Task: estimate the TPSS result for B1 Co1 Ni3 Y1 (C222, No. 21) (remark: doubtful: it includes the strain energy of another functional's geometry).
Answer: energy of mixing from YNi4B and YCo4B in the P6/mmm structure 5.029 meV/atom